Calculated properties

Q: What does hybrid DFT (HSE06) give for Cr16Ta15NbO88 in R3m?
A: The calculated fundamental gap including spin–orbit effects is 3.08 eV.

Q: What does r²SCAN's bands with HSE06+D3's correction to the gap (with spin-orbit coupling) give for InSb2S4I in C2/m (temperature: 300, carriers: holes, doping: 19)?
A: The calculated fundamental gap including spin–orbit effects is 1.97 eV.

Task: estimate the r²SCANh result for Sr24InSb8O3(BO3)7 in P-6m2.
Answer: calculated fundamental gap including spin–orbit effects 2.52 eV, density 4.38 g/cm³ and energy relative to competing phases 63 meV per atom

Q: What does r²SCANh give for Ga36PN35 in P3m1?
A: The calculated fundamental gap including spin–orbit effects is 2.71 eV, the density is 6.09 g/cm³ and the energy relative to competing phases is 31 meV per atom.

Q: What does hybrid DFT (HSE06) give for Gd12BiTa3O28 in C2/m?
A: The calculated fundamental gap including spin–orbit effects is 3.72 eV.

Q: What does r²SCANh give for LiAg7Ga8O16 in P1?
A: The calculated fundamental gap including spin–orbit effects is 1.64 eV, the density is 6.17 g/cm³ and the energy relative to competing phases is 75 meV per atom.

Q: What does r²SCANh give for Ga12Al3BP16 in I-43m?
A: The calculated fundamental gap including spin–orbit effects is 2.24 eV, the density is 3.77 g/cm³ and the energy relative to competing phases is 38 meV per atom.

Task: estimate the HSEsol result for SrCd7Zn8Te12Se4 in P1.
Answer: calculated fundamental gap including spin–orbit effects 1.46 eV, density 5.71 g/cm³ and energy relative to competing phases 63 meV per atom

Q: What does r²SCANh give for Mg7ZnGe8As12P4 in P1?
A: The calculated fundamental gap including spin–orbit effects is 1.78 eV, the density is 4.05 g/cm³ and the energy relative to competing phases is 16 meV per atom.

Task: estimate the HSEsol result for Bi24HfGeO40 in P23.
Answer: calculated fundamental gap including spin–orbit effects 3.16 eV, density 9.49 g/cm³ and energy relative to competing phases 16 meV per atom

Task: estimate the r²SCANh result for CaZn15Ge16O48 in R3.
Answer: calculated fundamental gap including spin–orbit effects 4.30 eV, density 6.20 g/cm³ and energy relative to competing phases 28 meV per atom

Q: What does hybrid DFT (HSE06) give for Ag16Mg7Ga8GeF56 in C2/m?
A: The calculated fundamental gap including spin–orbit effects is 3.04 eV.

Q: What does r²SCANh give for Ag16ScAl15Se8S24 in P1?
A: The calculated fundamental gap including spin–orbit effects is 2.95 eV, the density is 4.18 g/cm³ and the energy relative to competing phases is 15 meV per atom.

Task: estimate the hybrid DFT (HSE06) result for Ba16PrAg8Sc7O32 in I4/mmm (remark: 4f levels left out).
Answer: calculated fundamental gap including spin–orbit effects 3.09 eV

Task: estimate the HSEsol result for Mg8Cd7ZnSe8S8 in Cm.
Answer: calculated fundamental gap including spin–orbit effects 2.30 eV, density 4.06 g/cm³ and energy relative to competing phases 60 meV per atom

Task: estimate the hybrid DFT (HSE06) result for MgZn23Ga24O24N24 in Cm.
Answer: calculated fundamental gap including spin–orbit effects 1.82 eV

Q: What does hybrid DFT (HSE06) give for Ba4SrZr5O15 in R-3m?
A: The calculated fundamental gap including spin–orbit effects is 4.69 eV.

Q: What does hybrid DFT (HSE06) give for SrCa7Zr12O32 in Cm?
A: The calculated fundamental gap including spin–orbit effects is 5.41 eV.

Q: What does r²SCANh give for Mg7CdZn16S24 in Pm?
A: The calculated fundamental gap including spin–orbit effects is 3.72 eV, the density is 3.51 g/cm³ and the energy relative to competing phases is 16 meV per atom.

Q: What does r²SCAN's bands with HSE06's correction to the gap (with spin-orbit coupling) give for AgZn2InTe4 in I-4 (temperature: 300, carriers: electrons, doping: 19)?
A: The calculated fundamental gap including spin–orbit effects is 1.06 eV.

Q: What does hybrid DFT (HSE06) give for Bi15AlZr16O56 in R-3m?
A: The calculated fundamental gap including spin–orbit effects is 3.37 eV.

Q: What does r²SCANh give for Be8Ge7CAs4P12 in P1?
A: The calculated fundamental gap including spin–orbit effects is 1.47 eV, the density is 3.81 g/cm³ and the energy relative to competing phases is 87 meV per atom.

Q: What does hybrid DFT (HSE06) give for Hf7ZrO16 in P-1?
A: The calculated fundamental gap including spin–orbit effects is 5.59 eV.

Q: What does hybrid DFT (HSE06) give for Ti9GeO20 in C2/m?
A: The calculated fundamental gap including spin–orbit effects is 3.35 eV.

Task: estimate the r²SCANh result for Sc15In16AsO48 in R3.
Answer: calculated fundamental gap including spin–orbit effects 3.22 eV, density 5.73 g/cm³ and energy relative to competing phases 56 meV per atom

Q: What does r²SCANh give for CdZn15Al16O16N16 in Cm?
A: The calculated fundamental gap including spin–orbit effects is 3.19 eV, the density is 4.70 g/cm³ and the energy relative to competing phases is 17 meV per atom.

Task: estimate the r²SCANh result for In31AsO48 in R3.
Answer: calculated fundamental gap including spin–orbit effects 1.40 eV, density 7.23 g/cm³ and energy relative to competing phases 41 meV per atom

Task: estimate the r²SCANh result for LiAg23(PO4)8 in I-4.
Answer: calculated fundamental gap including spin–orbit effects 1.52 eV, density 6.27 g/cm³ and energy relative to competing phases 12 meV per atom

Q: What does r²SCANh give for Ti12Sn3O30(NO2) in C2?
A: The calculated fundamental gap including spin–orbit effects is 2.51 eV, the density is 4.73 g/cm³ and the energy relative to competing phases is 92 meV per atom.

Task: estimate the r²SCANh result for Zr8PoO8Se7 in R3.
Answer: calculated fundamental gap including spin–orbit effects 2.29 eV, density 6.62 g/cm³ and energy relative to competing phases 88 meV per atom

Task: estimate the hybrid DFT (HSE06) result for InAl53N54 in R3.
Answer: calculated fundamental gap including spin–orbit effects 5.38 eV

Q: What does r²SCANh give for LaSc15W16N48 in R3?
A: The calculated fundamental gap including spin–orbit effects is 2.22 eV, the density is 7.92 g/cm³ and the energy relative to competing phases is 71 meV per atom.